Calculated properties

GeMnTm in Pnma, (210) surface plane / r2SCAN meta-GGA / WF 3.99 eV
Co6GeMn5 in P-3m1, (11-20) surface plane / r2SCAN meta-GGA / WF 4.39 eV
Cd2Mg3Se5 in I-4m2 / HSE06 hybrid DFT / computed direct band gap 2.52 eV
Cu3NbS2Te2 in Cmm2 / r2SCAN meta-GGA / K0 40 GPa
Ba2Fe6O11 in Pnnm, interstitial phosphorus (P(i)) / r²SCAN+U (remark: with the framework broken) / single-atom phosphorus binding energy in the host -0.48 eV
Mg3Te4Zn in Pmn21, (010) surface plane / r2SCAN meta-GGA / VBM depth below vacuum 5.98 eV
Sr2LaGaO5 in Pna21 / r2SCAN meta-GGA / net magnetization 0.00 μB per atom
Nb3S2 in I4/mmm, (001) surface / r2SCAN meta-GGA / surface formation energy 0.08 J/m^2
Cu4Hf3Si2 in P-62m, (11-21) surface plane / DFT (PBEsol) / surface formation energy 2.16 J/m^2
CuPdAsSe2 in Cmc21, neutral As vacancy, As-rich / r²SCAN+rVV10 / E_f 1.80 eV
A-type dysprosium(III) oxide, interstitial iron (Fe(i)) / the study of a defect (r²SCAN, against HSE06's band edges) / defect formation enthalpy at mid-gap EF under the growth conditions most favourable to the defect 3.50 eV / interstitial E_f at EF = Eg/2 (elemental chemical potential) 3.50 eV
Mn3Co2RhAs3 in Amm2 / r2SCAN meta-GGA / elastic shear modulus 64 GPa / modulus of elasticity 162 GPa